First-principles data

When ZrInSeS (R3m) is calculated with r2SCAN meta-GGA, the electronic density of states at the Fermi level N(E_F) is 0.51 per eV per atom. When PbI2O6 (Pbcn) is calculated with r²SCAN+rVV10, the atomic volume is 15.4 Å³ per atom. When C19H16N4S (P-1) is calculated with r²SCAN+rVV10, the effective mass of electrons is 13.00 m0. We ran r2SCAN meta-GGA on NaB3SeO7 (P2_1/c) and found that its 2p orbital population per B atom (occupied states) is 1.1, its barycentre of the filled part of the B 2p band referenced to the valence band edge E_v is -5.56 eV, its 4p orbital population per Se atom (occupied states) is 2.2, its barycentre of the filled part of the Se 4p band referenced to the valence band edge E_v is -4.62 eV, its 2p orbital population per O atom (occupied states) is 4.9 and its barycentre of the filled part of the O 2p band referenced to the valence band edge E_v is -3.24 eV. We ran r2SCAN meta-GGA on Rh5CoNb2 (Amm2) and found that its mean Nb Bader volume is 12.1 Å^3, its mean Co Bader volume is 11.7 Å^3 and its mean Rh Bader volume is 15.5 Å^3. We ran r2SCAN meta-GGA on Al2Pt5Si (Pbam) and found that its electronic density of states at the Fermi level N(E_F) is 0.37 per eV per atom. We ran r²SCAN + SOC on TiCrSb (Pnma) and found that its MCA constant is 0.30 MJ/m³ and its E_MAE is 0.10 meV per magnetic atom. When Al8Cr4Tm (I4/mmm) is calculated with r2SCAN meta-GGA, the resistivity × MFP, worst axis is 62.6 ×10⁻¹⁶ Ω m². When Ti3Sc (P6_3/mmc) is calculated with r2SCAN meta-GGA, the calculated VBM–CBM gap is 0.00 eV. We ran r2SCAN meta-GGA on Al2Pd9Ta (P4/mmm) and found that its plasma frequency is 3.12 eV, its rms electron group velocity at E_F is 3.82 ×10⁵ m/s, its product of electrical resistivity ρ and carrier mean free path λ is 22.7 ×10⁻¹⁶ Ω m², its lowest free-carrier plasma energy is 2.59 eV, its plasma frequency along the direction where it is highest is 3.35 eV and its ρλ product along the best axis is 21.0 ×10⁻¹⁶ Ω m². We ran r²SCAN+rVV10 on CrSb3S8 (R-3m) and found that its minimum chromium–sulfur bond distance d_min is 2.41 angstrom and its minimum antimony–sulfur bond distance d_min is 2.58 angstrom. When CuPd2Hf3 (P4/mmm) is calculated with r2SCAN meta-GGA, the plasma frequency is 4.53 eV, the rms electron group velocity at E_F is 3.96 ×10⁵ m/s, the product of electrical resistivity ρ and carrier mean free path λ is 10.5 ×10⁻¹⁶ Ω m², the lowest free-carrier plasma energy is 3.77 eV, the plasma frequency along the direction where it is highest is 4.86 eV and the ρλ product along the best axis is 9.27 ×10⁻¹⁶ Ω m². When CuSeS (P2_13) is calculated with r2SCAN meta-GGA, the plasma frequency is 3.95 eV, the rms electron group velocity at E_F is 4.41 ×10⁵ m/s and the product of electrical resistivity ρ and carrier mean free path λ is 14.3 ×10⁻¹⁶ Ω m². We ran r²SCAN+rVV10 on Rb3FrI4 (Cmmm) and found that its mean Bader effective charge Q_B of Fr is 0.81 e, its mean Bader effective charge Q_B of Rb is 0.83 e and its mean Bader effective charge Q_B of I is -0.82 e. We ran r²SCAN+U on PdNi3Mg3O8 (R-3m) and found that its EFG V_zz (Mg) is 0.32 ×10²¹ V/m², its asymmetry parameter of the electric field gradient at Mg is 0.86, its magnitude of e²qQ/h at the Mg site is 1.54 MHz, its highest NQR transition frequency for Mg is 0.415 MHz, its EFG V_zz (Ni) is 0.61 ×10²¹ V/m² and its asymmetry parameter of the electric field gradient at Ni is 0.15. When MnCrMoV (F-43m) is calculated with r2SCAN meta-GGA, the imaginary part of the interband dielectric function at 0.5 eV is 35, the imaginary part of the interband dielectric function at 0.75 eV is 47, the imaginary part of the interband dielectric function at 1 eV is 43, the imaginary part of the interband dielectric function at 1.25 eV is 34, the imaginary part of the interband dielectric function at 1.5 eV is 28 and the imaginary part of the interband dielectric function at 2 eV is 32.